| compound | theory | remark | bond cleavage energy at 0 K [eV] |
|---|---|---|---|
| gas-phase dissociation YCp → Y + Cp | ωB97M-V//ωB97X-D3(BJ) | not checked against measurements; a ground state's spin is unsure; an atom's spin-orbit lowering may be too small | 4.06 |
| SnH<sub>3</sub>(CF<sub>3</sub>) → SnH<sub>3</sub> + CF<sub>3</sub> (gas phase) | r²SCAN-D4//ωB97X-D3(BJ) | not checked against measurements | 2.59 |
| the gas-phase dissociation SnBr3I → SnBr2I + Br | r²SCAN-D4//ωB97X-D3(BJ) | not checked against measurements | 2.85 |
| reaction InCl<sub>2</sub>I(g) → InClI(g) + Cl(g) | PBE0-D3(BJ)//ωB97X-D3(BJ) | not checked against measurements | 3.56 |
| reaction TaCl<sub>3</sub>I(g) → TaCl<sub>2</sub>I(g) + Cl(g) | CCSD(T)//ωB97X-D3(BJ) | not checked against measurements; a ground state's spin is unsure | 4.39 |
| reaction VH<sub>4</sub>(g) → VH<sub>3</sub>(g) + H(g) | r²SCAN-D4//ωB97X-D3(BJ) | not checked against measurements | 1.80 |
| reaction IrF<sub>3</sub>(NH<sub>2</sub>)(g) → IrF<sub>2</sub>(NH<sub>2</sub>)(g) + F(g) | r²SCAN-D4//ωB97X-D3(BJ) | not checked against measurements | 4.06 |
| gas-phase dissociation SiH(NMe2) → SiH + NMe2 | B2GP-PLYP-D3(BJ)//ωB97X-D3(BJ) | not checked against measurements | 4.07 |